{"formula": "tetragonal COTi4(110) surface", "sg": "I4_1md, tetragonal", "case": "thickness t = 9.9 Å", "xc": "HISS", "calculated band gap [eV]": 0.00}
{"formula": "IrRh2Zn", "sg": "I4/mmm", "xc": "LDA (VWN)", "calculated band gap [eV]": 0.00}
{"formula": "trigonal ScInSnF6 (scandium indium tin fluoride)", "sg": "P3, trigonal", "case": "sheet, 1 layer thick", "xc": "HSE06 hybrid DFT", "calculated band gap [eV]": 4.93}
{"formula": "orthorhombic IrIn2O6 (iridium indium oxide)", "sg": "Pnnm, orthorhombic", "case": "(001) facet, thickness t = 8.7 Å", "xc": "DFT (PBEsol)", "calculated band gap [eV]": 0.00}
{"formula": "orthorhombic intermetallic LaZn4(110) surface", "sg": "Cmcm, orthorhombic", "case": "thickness t = 10.6 Å", "xc": "HISS", "calculated band gap [eV]": 0.00}
{"formula": "rhombohedral MgCd4S5 (magnesium cadmium sulfide)", "sg": "R3m, rhombohedral", "xc": "HSE12s", "calculated band gap [eV]": 2.45}
{"formula": "monoclinic TaNbP2 (tantalum niobium phosphide)", "sg": "Pc, monoclinic", "case": "(010) facet, thickness t = 9.4 Å", "xc": "SCAN+rVV10", "calculated band gap [eV]": 0.00}
{"formula": "Ba", "case": "(0001) film, approximately 14 Å thick, with Sr on the outermost Ba sites", "xc": "MS-PBEl", "calculated band gap [eV]": 0.00}
{"formula": "intermetallic CaAuGa", "case": "(100) film, thickness ≈ 8 Å, indices referred to the ordered cell, Y substituted for the outermost Ca", "xc": "HSE06 hybrid DFT", "calculated band gap [eV]": 0.00}
{"formula": "tetragonal intermetallic ZrNb4Mn5(101) surface", "sg": "P4/mmm, tetragonal", "case": "thickness t = 11.9 Å", "xc": "HSE12s", "calculated band gap [eV]": 0.00}
{"formula": "orthorhombic intermetallic V2WCr3(100) surface", "sg": "Cmmm, orthorhombic", "case": "thickness t = 6.2 Å", "xc": "HSE06 hybrid DFT", "calculated band gap [eV]": 0.00}
{"formula": "orthorhombic NaCdAs (sodium cadmium arsenide)", "sg": "Pnma, orthorhombic", "case": "(001) facet, thickness t = 4.0 Å", "xc": "HSE06 hybrid DFT", "calculated band gap [eV]": 1.20}